{"compound": "amorphous SiBCN (hydrogen content 8 at.%, cell composition Si28B24N54C8H10)", "system": "reaction B-C + HBr → B-Br + H-C of one molecule with one B-C bond, at one 1.55 Å bond picked as typical, with the attacked B bonded to 2 N and 1 C, and the leaving C to 2 B and 2 Si at angles of 99°, 111° and 118° to the bond", "method": "PBE0-D3(BJ) on r2SCAN+rVV10 geometries", "remark": "the glass is a bond-switching model; this glass's gap and easiest reactions may be those of defects; the molecule splits at another bond first", "theoretical product-state energy gap of the cell at the Gamma point [eV]": 4.33}